DFT results

Crystal & System & Theory & Remark & E$_{B}$(O 1s) (adsorbate-free surface E$_{vac}$ = 0, calibrated to one experimental line) [eV] & O 1s CLS relative to the substrate component [eV] \\
\hline
amorphous HfO2 with 6.7 OH per nm² & surface O atom (bonded to H and Hf, and to Zr of the adsorbate; level with the adsorbate-free surface's top heavy atom; one of 2 alike) beside reacted Zr(NMe2)4 (turned into C8H25N4Zr (with H from the slab, on Hf and O)), coverage 0.84 per nm² & PBEsol ΔSCF on r²SCAN+rVV10 geometries & its lab check passed, but had no case like this; one small patch, and a learned potential made the glass; other products may be lower & 536.22 & 1.71 \\